Computed values

At the r2SCAN with half a core hole level, an O atom (neighbours Ga at 1.85 Å (which has 4 O), In at 2.13 Å (5 O), In at 2.22 Å (6 O)) in InGaZnO4 (amorphous) (quenched sample #1, defects: none, rearranged to lower energy, broadening: 1 eV, energy calibration: measured ZnO peak) (remark: such values missed their lab check; a learned potential made the glass) shows a photon energy at which the O K-edge absorption cross section first reaches 0.25 Mb of 531.46 eV, an O K-edge XAS centroid (528–548 eV) of 538.49 eV, a 1st peak energy in O K-XANES (of 3 peaks) of 533.3 eV, an energy of the 2nd of 3 maxima in the oxygen K-edge X-ray absorption spectrum of 535.5 eV and an O K-edge absorption peak energy (3rd of 3 peaks) of 539.3 eV.